First-principles data

nickel monosilicide in No. 62, freestanding 0.84-nm-thick (001)-oriented thin film, 12 atomic layers, both faces Si-terminated and cut 0.59 Å above the next Ni layer by r2SCAN meta-GGA (remark: magnetic here, unlike the bulk, perhaps spuriously) => relaxed interlayer spacing (layers 1 and 2 from the top) 0.473 Å
rhodium in No. 225, freestanding 2.96-nm-thick (110)-oriented thin film, 22 atomic layers by r2SCAN meta-GGA (remark: magnetic here, unlike the bulk, perhaps spuriously) => relaxed interlayer spacing (layers 1 and 2 from the top) 1.198 Å, relaxed interlayer spacing (layers 2 and 3 from the top) 1.394 Å, relaxed interlayer spacing (layers 3 and 4 from the top) 1.351 Å
CoSi in P213, free-standing 1.75 nm thick (100) film, 32 atomic layers, both faces Co/Si-terminated and cut 0.87 Å above the next Co/Si layer, with 5.2 F atoms/nm² adsorbed in an ordered layer on the top face by r2SCAN meta-GGA (remark: magnetic here, unlike the bulk, perhaps spuriously) => relaxed interlayer spacing (layers 1 and 2 from the top, negative as they have swapped) -0.276 Å, relaxed interlayer spacing (layers 2 and 3 from the top) 0.784 Å, relaxed interlayer spacing (layers 3 and 4 from the top) 0.256 Å
tantalum phosphide in No. 109, freestanding 3.04-nm-thick (112)-oriented thin film, 28 atomic layers, unlike faces with the top one Ta-terminated by r2SCAN meta-GGA (remark: magnetic here, unlike the bulk, perhaps spuriously) => relaxed interlayer spacing (layers 1 and 2 from the top, negative as they have swapped) -0.052 Å, relaxed interlayer spacing (layers 2 and 3 from the top) 1.972 Å, relaxed interlayer spacing (layers 3 and 4 from the top) 0.463 Å
ZrSi2 in Cmcm, free-standing 1.83 nm thick (001) film, 10 atomic layers by r2SCAN meta-GGA => relaxed interlayer spacing (layers 1 and 2 from the top) 1.766 Å, relaxed interlayer spacing (layers 2 and 3 from the top) 1.873 Å, relaxed interlayer spacing (layers 3 and 4 from the top) 1.830 Å
niobium arsenide in No. 109, freestanding 0.68-nm-thick (112)-oriented thin film, 6 atomic layers, unlike faces with the top one Nb-terminated, with 3.2 F atoms/nm² adsorbed in an ordered layer on the top face by r2SCAN meta-GGA (remark: magnetic here, unlike the bulk, perhaps spuriously) => relaxed interlayer spacing (layers 1 and 2 from the top) 0.128 Å, relaxed interlayer spacing (layers 2 and 3 from the top) 2.029 Å, relaxed interlayer spacing (layers 3 and 4 from the top) 0.367 Å